DFT results

formula, symmetry, system, functional, remark, result
TiB2, P6/mmm, "cadmium diffusing by the vacancy mechanism, substitutional on the Ti site, paired with a Ti vacancy, chemical potentials limited by the elemental phases or spontaneous vacancy formation, competing compounds neglected", r2SCAN, this method missed its lab check; may not be converged with the cell's size; diffusion in real samples may be far faster, Ti-rich activation energy for diffusion via equilibrium vacancies 10.57 eV; B-rich activation energy for diffusion via equilibrium vacancies 7.21 eV
"NH2O⁻ etching step breaking the Si-H bond of SiH-H on an edge of a ten-atom silicon cage cluster (H-capped, (100)-face-like), aqueous", -, "3 additional explicit water molecules, 1 M etchant, associative mechanism", ωB97M-V/C-PCM//B3LYP-D4, this method missed its lab check; the change with temperature is unreliable, log10 of the per-bond transition state theory rate in s⁻¹ at 80 °C in 1 M etchant 1.5
MgO, -, "V_O, M_tot = 0 μ_B at q = +2, M_tot = 1 μ_B at q = +1", r2SCAN, this method missed its lab check, E(2+/+) - E_VBM 1.77 eV; E_CBM - E(2+/+) 3.92 eV
"S substituted for the threefold-coordinated N of a dangling bond backed by three Ga, near the interface of SiO2 with the polar faces of Al0.25Ga0.75N", -, "depth 1.1 Å in the Al0.25Ga0.75N, N-polar (000-1) face against SiO2, interface 2", HSE06, one site in one model; not checked against measurements, passivation reaction energy (negative if exothermic) exchanging atoms with orthorhombic S8 and N2 molecules (Fermi level at mid-gap of Al0.25Ga0.75N) -1.54 eV
"rupture of the Si–N linkage of Si(NH2)2(OH)-NH2, a molecular model of silicon nitride, by HF together with H3PO4 in aqueous medium", -, "3 extra explicit H2O, [preassociated etchant] = 1 M, associative mechanism", ωB97M-V/SMD//B3LYP-D4, this method missed its lab check, "relative Gibbs energy of the pre-reactive complex (25 °C, separated reactants as zero) -19.3 kJ mol⁻¹; activation free energy ΔG‡ from the isolated reactants to TS1 at 25 °C (H transfer with formation of the Si-F bond) -8.2 kJ mol⁻¹; ΔG of the first intermediate (adduct) vs. separated reactants at 25 °C -54.7 kJ mol⁻¹; ΔG(separated reactants → adduct Int2) at 25 °C -34.4 kJ mol⁻¹; Gibbs free energy of the third intermediate (adduct) relative to the separated reactants at 25 °C -97.8 kJ mol⁻¹; G_rel of the 4th intermediate (adduct, 25 °C, separated reactants as reference) -67.5 kJ mol⁻¹"
W(110) with 5.3 Cl/nm² on the terrace, -, "etch step *WOCl2 + *Cl → WOCl3(g) (the W is an adatom, and takes Cl from the terrace), surface unit cell of 1.13 nm²", rev-vdW-DF2//r2SCAN+rVV10, not checked against measurements; a higher saddle may lie on the way; the open-shell product is less sure; the saddle may be that of another motion, "overall activation energy with desorption included, taken as the largest climb from any state to a later one 4.68 eV"
rhombohedral AlLaO3, R-3c, Er_Al, r2SCAN with HSE06 band edges + a polaron self-interaction correction, -, 0–0 transition energy for electron capture starting from charge state +1 4.67 eV; Franck–Condon relaxation energy on electron trapping by the +1 charge state 1.10 eV; average vibrational quantum for electron capture by a centre of charge +1 59 meV; lower limit of the Huang-Rhys parameter for electron capture at q = +1 18.6; classical nonradiative multiphonon (NMP) barrier for electron capture in charge state +1 2.89 eV; emission FWHM at 300 K for electron capture in charge state +1 0.67 eV
"fluorinated β-Ga2O3(010), with 2.9 terminal F and 8.7 bridging F per nm²", -, "surface Ga atom (bonded to 3 F and 3 O; 1.5 Å below the adsorbate-free surface's top heavy atom) beside reacted SiMe3Cl (split into C3H9Si (on F) and Cl (on Ga)), coverage 0.73 per nm²", HSE06 ΔSCF on r2SCAN+rVV10 geometries, "its lab check passed, but had no case like this; the surface is metastable, as it has a lower form; its calibration, in a metal, may not carry over; other products may be lower", "E_B(Ga 2p3/2) (adsorbate-free surface E_vac = 0, calibrated to one experimental line) 1124.66 eV"
Ni(iPr-dad)2 adsorbed on Al/Ni-terminated NiAl(110) precovered with 4.9 C2H5 per nm², -, "1.64 nm² cell, iPr-dad: 1,4-diisopropyl-1,4-diazabutadiene", optB88-vdW//rev-vdW-DF2, the same calculation in rev-vdW-DF2 missed its lab check on clean surfaces, "ΔE_ads (negative for stable adsorption) -1.16 eV; change in adsorbate binding energy from the clean surface (positive = weakened, negative = strengthened) 0.23 eV"
"F-substituted GaN(0001) (2.9 N per nm² → 3 F each, F/Ga_top = 3/4)", -, "reaction N(surface) + 3/2 F2(g) → 3 F(surface) + 1/2 N2(g), surface unit cell of 1.05 nm²", HSE06//r2SCAN+rVV10, "not checked against measurements; a rebuilt layer, which a real surface needn't reach; the polar slab has an unscreened field", average reaction energy from zero to this coverage -9.98 eV
GaAs, -, "As_Ga-H_i, μ_tot(q = +1) = 0 μB, μ_tot(q = 0) = 1 μB, q = +1 in a metastable atomic configuration", HISS + one-dimensional multiphonon theory with HSE06 coupling, "one charge is never the lowest (negative U); from an extrapolated curve; other routes probably dominate; such values missed their lab check badly, and real capture can be far faster", "direct non-radiative multiphonon capture cross-section for electrons at 300 K, defect initially in charge state +1 2.1e-23 cm²"
N interface diffusion at the Mo(110) ∥ Ru(0001) CSL interface, -, "15:16 surface cells in registry, relative rotation 24.7°, ruthenium strained by 3% and 0.9%", PBEsol, the same calculation in r2SCAN missed its lab check; an idealized interface, N interstitial migration barrier along [-111] 1.30 eV; N interstitial migration barrier along [1-12] 1.30 eV
clean Ta(110) single-crystal surface, -, "ordered monolayer of the sulfonic acid C4H10O3S (R-SO3H → RSO3* + ½ H2, R = butyl), Γ = 4.35 molecules nm⁻², 1/cell", r2SCAN+rVV10 on rev-vdW-DF2 geometries, not checked against measurements, "ΔE_rxn per molecule (vs uncoated surface + gas, negative if favourable) -2.98 eV; φ (uncoated substrate) 5.01 eV"
amorphous SiO2 with 2.1 OSiMe3 and 2.1 OH groups per nm², -, "one impact of a neutral 25 eV Ar atom, θ = 0°, aim point 0.1 Å from the topmost Si atom, impact parameters 1.55 Å to H at 1.8 Å above the top and 1.67 Å to H at 1.9 Å above the top, T = 0 K, depth positive below the host's topmost atom and negative above", r2SCAN molecular dynamics, "the total energy wasn't well conserved; one trajectory, not a mean; a learned potential made the glass", projectile kinetic energy E_k at time 1.2 fs 25.00 eV; projectile kinetic energy E_k at time 7.1 fs 24.86 eV; projectile kinetic energy E_k at time 13 fs 23.97 eV; projectile kinetic energy E_k at time 19 fs 21.21 eV; projectile kinetic energy E_k at time 26.7 fs 13.00 eV; projectile kinetic energy E_k at time 31.1 fs 5.13 eV
hexagonal La2O3, -, "Zr_La-V_La, most stable configuration of each charge state", DD-r2SCAN, not checked against measurements, E(2-/3-) - E_VBM 5.57 eV; pressure coefficient of ε(-2/-3) − E_V 19 meV/GPa; pressure derivative of the (-2/-3) level depth below the conduction-band minimum -16 meV/GPa
"protolysis of Al(CH3CH(CH3)O)(CH3)2 by PH3 in the gas phase, giving Al(CH3)2(PH2) and CH3CH(CH3)OH", -, -, ωB97M-V//ωB97X-D3(BJ), -, Eckart transmission coefficient for the highest-energy transition state at 100 °C 1; Eckart transmission coefficient for the highest-energy transition state at 200 °C 1; Eckart transmission coefficient for the highest-energy transition state at 300 °C 1; Eckart transmission coefficient for the highest-energy transition state at 400 °C 1
amorphous gallium-zinc oxide (5:1 Ga:Zn), -, "O atom (bonded to 1 Ga and 2 Zn; 2.65 Å from the defect) at interstitial H (charge -1; as H on metal; nearest metals Zn at 1.6 Å, Ga at 1.7 Å, Ga at 3.0 Å, Ga at 3.1 Å and Ga at 3.6 Å)", LAK on r2SCAN geometries, "such values missed their lab check; a learned potential made the glass; usually not the lowest form at this charge; the sign means little, as η is near 1", ¹⁷O QCC (C_Q) 4.88 MHz
bixbyite In2O3, Ia-3, "Ti on In's site next to Zn on In's site, charge 0, on the In site with 6 O at 2.18 Å and the In site with 6 O at 2.13 to 2.23 Å, atom: O with 1 Ti at 1.86 Å and 2 In at 2.15 to 2.26 Å, 1.9 Å from the defect", r2SCAN ΔSCF, such values missed their lab check, O 1s core-level shift relative to the perfect crystal -0.19 eV; initial-state contribution to the O 1s core-level shift relative to the perfect crystal -0.08 eV; ΔE_B(O 1s) due to final-state effects (vs. the pristine host) -0.11 eV
HI on the Si-terminated (110) surface of Mo3Si precovered with 5.9 I/nm², -, 1.35 nm² surface supercell, rev-vdW-DF2, this method missed its lab check on clean surfaces; an adsorbed state may be short-lived; it binds differently on the clean surface, "change in adsorbate binding energy from the clean surface (positive = weakened, negative = strengthened) 0.33 eV"
the aqueous reaction NH2OH + H16O2Si10 (SMILES O[Si]1(O)[SiH]2[SiH2][SiH]3[SiH2][SiH]([SiH2]2)[SiH2][SiH]1[SiH2]3) → H19NO3Si10 (SMILES NO[Si](O)(O)[SiH]1[SiH2][SiH]2[SiH2][SiH2][SiH2][SiH]([SiH2]2)[SiH2]1), -, "undissociated molecules at 1 mol/L in pure water, no explicit solvent", LC-ωPBE-D3(BJ)/SMD//B3LYP-D4, checked against only a few measurements, reaction free energy at 25 °C -50.4 kJ mol⁻¹
bond scission in CH3C(CH)NCHCH* to give CH3CCH* and CHCHN* on NiSi(010) with a mixed Ni–Si termination (axis convention b < a < c), -, -, RPBE//rev-vdW-DF2, -, E_a from the adsorbed reactant 1.33 eV
o-HfO2, Pca2_1, "Ti_Hf-O_i, charge +1, spin 1/2, about C1 symmetry, nucleus: O with 3 Hf at 2.06 to 2.14 Å, 2.59 Å from the atom with the most spin", r2SCAN on HSE06 geometries, this charge is never the stable one; the electron may be partly the host's own, electric quadrupole interaction constant eQV_zz/h of O-17 2.18 MHz; Voronoi atomic spin population ρ 0.027 electrons
rutile SnO2, P4_2/mnm, "Pd_Sn, charge -1, spin 1/2, about C2h symmetry, nucleus: O with 2 Sn at 1.99 to 2.00 Å and 1 Pd at 2.19 Å, 2.19 Å from the atom with the most spin, mean of 2 alike", HSE06, -, smallest-magnitude principal value of the ¹⁷O hyperfine tensor -75.7 MHz; principal component of A(¹⁷O) with the second-largest magnitude -76.1 MHz; ¹⁷O principal hyperfine coupling constant (largest in magnitude) -136 MHz; core contribution to the ¹⁷O Fermi contact term 15.6 MHz
α-Al2O3, R-3c, "Nb_Al, charge -1, spin 3/2, about C3 symmetry, nucleus: Nb with 6 O at 2.11 to 2.16 Å, part of the defect and with the most spin", r2SCAN on HSE06 geometries, "transition-metal guests' couplings missed their lab check; the orbital term is left out, and may be large; in a test radical the isotropic part was over 25% off the all-electron value", anisotropic hyperfine constant b of ⁹³Nb (A∥ = a + 2b) 0.55 MHz